magnesium tetraboride in Pnma, (101) surface plane; DFT-LDA; γ_surf: 2.28 J m⁻²
CrVO3 in R3c; r²SCAN+U; r2SCAN+U BTE phonon MFP at 50% thermal conductivity accumulation at 300 K: 62.7 nm; 4-phonon to total scattering rate ratio τ_4ph⁻¹/τ_tot⁻¹ for heat-carrying modes (phonon BTE, r2SCAN+U, 300 K): 2.1 %
SbSiTe3 in R-3; r²SCAN; λ (r2SCAN, 0.1 holes/atom): 0.23; r2SCAN logarithmically averaged phonon energy ħω_log at a doping of 0.1 holes per atom: 7.9 meV; superconducting critical temperature Tc at a hole doping of 0.1 per atom (anisotropic theory, r2SCAN): 0.0 K; SC transition temperature (r2SCAN, hole-doped, 0.1 h⁺/atom): 0.0 K
InGeTe in R-3m; r²SCAN with spin-orbit coupling; E_inv (r2SCAN, negative for inverted bands): -0.17 eV
W5Ge3 in I4/mcm; r²SCAN; ρ: 15.39 g/cm³; formation energy ΔEcp relative to the most competing phases: 394 meV/atom; cohesion energy: 6.04 eV per atom; N(EF): 0.72 per eV per atom
Zr3In in P4/mmm; r²SCAN+rVV10; formation energy from the elements: -0.20 eV per atom
Fe2GeO5 in Pnnm, temperature: 300; Boltzmann equation in r²SCAN+U; r2SCAN+U average phonon linewidth-to-frequency ratio at 300 K: 2.5 %; proportion of κ_lat due to intermode phonon tunnelling at 300 K (Boltzmann transport, r²SCAN+U): 10.28 %
Sr2Ti6O13 in C2/m; r²SCAN with the gap of HSE06, with independent particles; film k at 193 nm: 1.28; n_film(193 nm): 2.28; thickness giving an optical density (OD) of 3 at a wavelength of 193 nm: 81 nm
ordered Mg0.9375Cd0.0625 in P-6m2; r²SCAN; bulk elastic modulus: 41 GPa
scandium vanadate in Cmcm, temperature: 300, grain: 20; HSE; phonon thermal conductivity along c at 300 K from Boltzmann transport calculations with the HSE06 hybrid functional: 10.30 W m⁻¹ K⁻¹
cavoite (CaV3O7); r²SCAN+U; calculated Kane energy EP of the lowest direct interband transition: 0.00 eV; calculated energy of the absorption threshold above the fundamental gap: 0.14 eV; birefringence at 589 nm: 0.280; RI at 589 nm: 2.18
Hf2ZrN4 in Cmcm; HSE; calculated lowest direct bandgap: 1.01 eV; ρ: 10.03 g/cm³; formation energy ΔEcp relative to the most competing phases: 7 meV/atom
Ca2ZnGa3 in Cm; r²SCAN; volume per atom: 20.8 Å³ per atom
half-Heusler MgPdSb in F-43m; r²SCAN with the coupling to phonons; r2SCAN Sommerfeld coefficient: 3.83 mJ/(mol K²)
Cu2ZnSiSeS3 in P1; HSE; calculated lowest direct bandgap: 2.68 eV
NiTaO4 in I4_1md; r²SCAN with the gap of HSE06, with independent particles; film k at 365 nm: 0.69; n_film(365 nm): 2.19
β-HfB2O5; r²SCAN; formation energy from the elements: -3.04 eV per atom
V3Re in Fm-3m; r²SCAN; ρ: 10.46 g/cm³; formation energy ΔEcp relative to the most competing phases: 1 meV/atom; cohesion energy: 5.70 eV per atom; N(EF): 0.96 per eV per atom
Zr2Zn in I4/mmm, (101) surface plane; r²SCAN+rVV10; γ_surf: 2.04 J m⁻²
rock-salt CaO in Fm-3m, temperature: 300, carriers: electrons, doping: 19; r²SCAN; AMSET electron mobility along the second-best axis at 300 K: 68 cm²/Vs; fraction of electron scattering due to polar phonons in the pure crystal at 300 K: 97 %; electron POP scattering rate at 300 K (undoped crystal): 44.2 per ps; electron mobility at n = 10¹⁹ cm⁻³ and 300 K (AMSET): 70 cm²/Vs; electrical conductivity at an electron concentration of 10¹⁹ cm⁻³ and 300 K (AMSET): 112 S/cm; AMSET-calculated best-axis power factor (PF) at 300 K, maximized over electron concentration: 19.8 μW/(cm K²)
triclinic CaGe2O5; r²SCAN; modulus of rigidity (G): 65 GPa; Young's modulus (Y): 167 GPa
VMo3 in Fm-3m; r²SCAN; volume per atom: 15.0 Å³ per atom
AuGe4 in Ccce, (010) surface plane; r²SCAN; γ_surf: 0.07 J m⁻²
HgCd2S3 in Cmc2_1; r²SCAN+rVV10; volume per atom: 25.2 Å³ per atom
ordered Mg0.8Zn0.2O in I4/m; r²SCAN; volume per atom: 9.3 Å³ per atom
Lu3Mg2CrS8 in R-3m; HSE; calculated lowest direct bandgap: 2.74 eV
Fe8Si in I4/mmm, (101) surface plane; r²SCAN; WF: 4.00 eV
Bi2Te2Se in R-3m; AMSET without the carriers' screening of phonons (r²SCAN's bands fitted to HSE06's, with spin-orbit coupling); AMSET-predicted Seebeck coefficient α at nh = 10¹⁹ cm⁻³ and T = 600 K: 326 μV K⁻¹; 1/τ_POP (holes, pure crystal, 600 K): 90.2 per ps; POP share of the total hole scattering rate at 600 K (pure crystal): 72 %; electrical conductivity σ computed with AMSET for 10¹⁹ cm⁻³ hole doping at 600 K: 133 S/cm
Sc2Pd2Tl in Cmmm; r²SCAN; net magnetization: 0.00 Bohr magnetons per atom
Ag2HgSiSe2S2 in C2; G₀W₀@r²SCAN, with spin-orbit coupling where it matters, at 300 K; DOS mass of electrons mde from G0W0 quasiparticle bands: 0.18 m₀
tetraindium triselenide in Pnnm, temperature: 300, bands: hse06, carriers: holes, doping: 19; phonons at Γ and the response to a field (r²SCAN+rVV10); εs (AMSET input): 27.3; effective polar optical phonon energy: 15 meV
Ca3Cu2(AsO4)4 in P1; r²SCAN+U; formation energy from the elements: -1.80 eV per atom